{"formula": "Si₉C₈As", "sg": "Cm, #8", "case": "close pair", "xc": "DFT (r2SCAN)", "interaction energy of the pair (negative for attraction) [eV]": -1.290}
{"formula": "KCrS₂", "sg": "R-3m, #166", "xc": "DFT (LDA)", "remark": "doubtful: it includes the strain energy of another functional's geometry", "energy of formation [eV per atom]": -1.07}